First-principles data

## cubic MgHgAl4O8 [F-43m]
PBEsol results
volume per atom: 10 Å³/atom